Computed values

crystal; space group; case; functional; result
MoTiSeTe3; P-6m2; -; MS-PBEl; D(E) averaged from about 0.4 eV below to about 0.4 eV above E_F 0.436 states/eV per atom
Pt5Yb; Cm; +1% biaxial strain parallel to (001); PBEsol; mean in-plane stress σ_∥ (positive = tensile) 3.183 GPa